Calculated properties

| compound | method | remark | result |
|---|---|---|---|
| vapor-phase conversion of WBr5 and Al(CH3)3 into W(CH3)Br4 and Al(CH3)2Br by exchange of ligands | transition-state theory with Eckart tunneling on ωB97M-V//ωB97X-D3(BJ) (ωB97X-V for some structures) | not checked against measurements; part of the path wasn't followed, so the barrier may be higher; overstated, as the saddle lies below the reactants; strong spin-orbit coupling is left out | log10 of the ratio of reaction rate to collision rate at 100 °C in the high-pressure limit -1.7; log10 of the ratio of reaction rate to collision rate at 200 °C in the high-pressure limit -2.6; log10 of the ratio of reaction rate to collision rate at 300 °C in the high-pressure limit -3.2; log10 of the ratio of reaction rate to collision rate at 400 °C in the high-pressure limit -3.5 |
| gas-phase ligand exchange via proton transfer ScBr$_{3}$ + CH$_{3}$C(O)OH → Sc(CH$_{3}$C(O)O)Br$_{2}$ + HBr | transition-state theory with Eckart tunneling on ωB97M-V//ωB97X-D3(BJ) | this method missed its lab check on rates; in ωB97M-V at 300 °C it's limited by collisions, so only an upper bound; overstated, as the saddle lies below the reactants | log10 of the ratio of reaction rate to collision rate at 100 °C in the high-pressure limit 0.0; log10 of the ratio of reaction rate to collision rate at 200 °C in the high-pressure limit 0.0; log10 of the ratio of reaction rate to collision rate at 300 °C in the high-pressure limit 0.0; log10 of the ratio of reaction rate to collision rate at 400 °C in the high-pressure limit -0.2 |
| gas-phase oxidative addition Rh(EtCp) + H2O → RhH(EtCp)(OH) | transition-state theory with Eckart tunneling on ωB97M-V//ωB97X-D3(BJ) | this method missed its lab check on rates; needs a change of spin, so may be far slower; another path, which needs no crossing of spins, may set the rate; may be far slower at low pressure | log10 of the per-collision reaction probability for the singlet pathway at 100 °C in the high-pressure limit -9.7; log10 of the per-collision reaction probability for the singlet pathway at 200 °C in the high-pressure limit -8.8; log10 of the per-collision reaction probability for the singlet pathway at 300 °C in the high-pressure limit -8.2; log10 of the per-collision reaction probability for the singlet pathway at 400 °C in the high-pressure limit -7.7 |
| gas-phase protolysis SiH(N(CH3)2)3 + N2H4 → Si(N(CH3)2)3(NHNH2) + H2 | transition-state theory with Eckart tunneling on ωB97M-V//ωB97X-D3(BJ) | this method missed its lab check on rates | log10 of the ratio of reaction rate to collision rate at 100 °C in the high-pressure limit -26.4; log10 of the ratio of reaction rate to collision rate at 200 °C in the high-pressure limit -22.2; log10 of the ratio of reaction rate to collision rate at 300 °C in the high-pressure limit -19.4; log10 of the ratio of reaction rate to collision rate at 400 °C in the high-pressure limit -17.4 |